Calculated properties

DFT (r2SCAN) run on lanthanum chromium oxide La₂CrO₆ (No. 15) finished: single-axis rms displacement u_rms (La, 0 K) = 0.034 Å, single-axis rms displacement u_rms (Cr, 0 K) = 0.039 Å, single-axis rms displacement u_rms (O, 0 K) = 0.064 Å
r2SCAN+rVV10 run on cesium palladium selenide Cs₂Pd₃Se₄ (No. 69) finished: single-axis rms displacement u_rms (Cs, 0 K) = 0.049 Å, single-axis rms displacement u_rms (Pd, 0 K) = 0.041 Å, single-axis rms displacement u_rms (Se, 0 K) = 0.045 Å
DFT (r2SCAN) run on Li₁₆Nb₂ON₈ (No. 148) finished: single-axis rms displacement u_rms (Li, 0 K) = 0.082 Å, single-axis rms displacement u_rms (Nb, 0 K) = 0.032 Å, single-axis rms displacement u_rms (O, 0 K) = 0.057 Å, single-axis rms displacement u_rms (N, 0 K) = 0.057 Å
DFT (r2SCAN) run on Cu2MgSnSe4 (P-42m) finished: single-axis rms displacement u_rms (Cu, 0 K) = 0.055 Å, single-axis rms displacement u_rms (Mg, 0 K) = 0.061 Å, single-axis rms displacement u_rms (Sn, 0 K) = 0.039 Å, single-axis rms displacement u_rms (Se, 0 K) = 0.044 Å
DFT (r2SCAN) run on potassium plutonium oxide K₂Pu₂O₇ (No. 15) finished: single-axis rms displacement u_rms (K, 0 K) = 0.064 Å, single-axis rms displacement u_rms (Pu, 0 K) = 0.027 Å, single-axis rms displacement u_rms (O, 0 K) = 0.065 Å
r2SCAN+rVV10 run on KNa2Sb (Fm-3m) finished: single-axis rms displacement u_rms (K, 0 K) = 0.070 Å, single-axis rms displacement u_rms (Na, 0 K) = 0.077 Å, single-axis rms displacement u_rms (Sb, 0 K) = 0.044 Å
DFT (r2SCAN) run on ordered NiGe₀.₅Si₀.₅ (No. 26) finished: single-axis rms displacement u_rms (Ni, 0 K) = 0.040 Å, single-axis rms displacement u_rms (Ge, 0 K) = 0.038 Å, single-axis rms displacement u_rms (Si, 0 K) = 0.049 Å
r2SCAN+U run on manganese scandium tin oxide MnSc₂SnO₆ (No. 146) finished: single-axis rms displacement u_rms (Mn, 0 K) = 0.044 Å, single-axis rms displacement u_rms (Sc, 0 K) = 0.040 Å, single-axis rms displacement u_rms (Sn, 0 K) = 0.031 Å, single-axis rms displacement u_rms (O, 0 K) = 0.054 Å
r2SCAN+rVV10 run on GdOBr (P4/nmm) finished: single-axis rms displacement u_rms (Gd, 0 K) = 0.032 Å, single-axis rms displacement u_rms (O, 0 K) = 0.053 Å, single-axis rms displacement u_rms (Br, 0 K) = 0.047 Å
DFT (r2SCAN) run on AlB2-type ZrB2 (P6/mmm) finished: single-axis rms displacement u_rms (Zr, 0 K) = 0.029 Å, single-axis rms displacement u_rms (B, 0 K) = 0.052 Å
DFT (r2SCAN) run on CuInGeS4 (I-4) finished: single-axis rms displacement u_rms (Cu, 0 K) = 0.054 Å, single-axis rms displacement u_rms (In, 0 K) = 0.041 Å, single-axis rms displacement u_rms (Ge, 0 K) = 0.042 Å, single-axis rms displacement u_rms (S, 0 K) = 0.053 Å
DFT (r2SCAN) run on iridium bismuth phosphide IrBiP (No. 14) finished: single-axis rms displacement u_rms (Ir, 0 K) = 0.026 Å, single-axis rms displacement u_rms (Bi, 0 K) = 0.028 Å, single-axis rms displacement u_rms (P, 0 K) = 0.042 Å
r2SCAN+rVV10 run on barium magnesium phosphide BaMg₂P₂ (No. 164) finished: single-axis rms displacement u_rms (Ba, 0 K) = 0.039 Å, single-axis rms displacement u_rms (Mg, 0 K) = 0.057 Å, single-axis rms displacement u_rms (P, 0 K) = 0.051 Å
DFT (r2SCAN) run on strontium tin oxide Sr₄SnO₆ (No. 167) finished: single-axis rms displacement u_rms (Sr, 0 K) = 0.040 Å, single-axis rms displacement u_rms (Sn, 0 K) = 0.030 Å, single-axis rms displacement u_rms (O, 0 K) = 0.059 Å
DFT (r2SCAN) run on Na₂WTe₄O₁₂ (No. 15) finished: single-axis rms displacement u_rms (Na, 0 K) = 0.070 Å, single-axis rms displacement u_rms (W, 0 K) = 0.031 Å, single-axis rms displacement u_rms (Te, 0 K) = 0.036 Å, single-axis rms displacement u_rms (O, 0 K) = 0.062 Å
DFT (r2SCAN) run on gadolinium scandium silicide GdScSi (No. 139) finished: single-axis rms displacement u_rms (Gd, 0 K) = 0.035 Å, single-axis rms displacement u_rms (Sc, 0 K) = 0.049 Å, single-axis rms displacement u_rms (Si, 0 K) = 0.052 Å
DFT (r2SCAN) run on Fe3Co4Ge2 (P-3m1) finished: single-axis rms displacement u_rms (Fe, 0 K) = 0.039 Å, single-axis rms displacement u_rms (Co, 0 K) = 0.039 Å, single-axis rms displacement u_rms (Ge, 0 K) = 0.037 Å
DFT (r2SCAN) run on alpha-LiAlO₂ finished: single-axis rms displacement u_rms (Li, 0 K) = 0.084 Å, single-axis rms displacement u_rms (Al, 0 K) = 0.041 Å, single-axis rms displacement u_rms (O, 0 K) = 0.049 Å
DFT (r2SCAN) run on strontium scandium aluminum oxide Sr₆Sc₂Al₄O₁₅ (No. 5) finished: single-axis rms displacement u_rms (Sr, 0 K) = 0.041 Å, single-axis rms displacement u_rms (Sc, 0 K) = 0.040 Å, single-axis rms displacement u_rms (Al, 0 K) = 0.042 Å, single-axis rms displacement u_rms (O, 0 K) = 0.060 Å
DFT (r2SCAN) run on Ti₈CN₇ (No. 225) finished: single-axis rms displacement u_rms (Ti, 0 K) = 0.038 Å, single-axis rms displacement u_rms (C, 0 K) = 0.048 Å, single-axis rms displacement u_rms (N, 0 K) = 0.049 Å
r2SCAN+U run on yttrium nickel cobalt oxide Y₂NiCoO₆ (No. 14) finished: single-axis rms displacement u_rms (Y, 0 K) = 0.035 Å, single-axis rms displacement u_rms (Ni, 0 K) = 0.037 Å, single-axis rms displacement u_rms (Co, 0 K) = 0.033 Å, single-axis rms displacement u_rms (O, 0 K) = 0.054 Å
r2SCAN+rVV10 run on cadmium selenide CdSe (No. 176) finished: single-axis rms displacement u_rms (Cd, 0 K) = 0.052 Å, single-axis rms displacement u_rms (Se, 0 K) = 0.051 Å
DFT (r2SCAN) run on NiPt₃ intermetallic (No. 123) finished: single-axis rms displacement u_rms (Ni, 0 K) = 0.040 Å, single-axis rms displacement u_rms (Pt, 0 K) = 0.029 Å
DFT (r2SCAN) run on LiPdIn₂ intermetallic (No. 225) finished: single-axis rms displacement u_rms (Li, 0 K) = 0.093 Å, single-axis rms displacement u_rms (Pd, 0 K) = 0.045 Å, single-axis rms displacement u_rms (In, 0 K) = 0.041 Å